Simulation summary

crystal & case & functional & remark & BE(Si 2p3/2) relative to E_vac of the surface prior to adsorption (single-line experimental calibration) [eV] \\
\hline
AlN(10-10) slab with each top Al terminated by a single OH and each top N by a single H & Si atom (in Cl3Si; bonded to 3 Cl, and to O of the surface) of reacted SiCl4 (split into Cl3Si (on O) and Cl (with no bond to the surface)), coverage 1.08 × 10¹⁴ cm⁻² & PBEsol ΔSCF on r2SCAN+rVV10 geometries & its lab check passed, but had no case like this; the surface is metastable, as it has a lower form; other products may be lower & 107.55 \\